Crystal  System  Functional  Remark  E_vac − E_VBM [eV]
WMoTe4  sheet, -0.8% biaxial strain in its plane  r²SCAN  -  4.9
BO2N  ultrathin sheet  PBEsol  doubtful  7.5
WMoS2Se2  sheet, +3.2% uniaxial strain along a shortest lattice vector  PBE  -  5.5
platinum disulfide (PtS2)  ultrathin sheet  r²SCAN  -  6.7
CrPCl  ultrathin sheet, uniaxial strain εyy = +1%, y in-plane and ⊥ shortest lattice vector  WC  doubtful  6.2
lead selenite (PbSeO3)  ultrathin sheet, in-plane εxx = εyy = +1.5%  PBEsol  -  6.0
gallium telluride (GaTe)  ultrathin sheet  PBE  -  5.3
MnBi2Te4  ultrathin sheet, in-plane εxx = εyy = -0.8%  PBE+U  -  4.8
InSbSe3  ultrathin sheet, constrained to the BiSbSe3 lattice  PBEsol  doubtful  5.4
GaAlTe2  sheet, +1.6% biaxial strain in its plane  PBE0@PBE  doubtful  6.2
BiSb5Se9  sheet  PBE+D3  -  5.5
Sn2S3Se  sheet  r²SCAN  doubtful  6.5
InGaS2  ultrathin sheet, in-plane εxx = εyy = -3%  r²SCAN  doubtful  6.9
Pb2Sn2I7Br  ultrathin sheet, in-plane εxx = εyy = +4%  PBE  doubtful  6.2
Hf2ZrS6  ultrathin sheet  PBE  -  6.4
TiSn2S6  sheet, -0.75% biaxial strain in its plane  LDA  -  6.4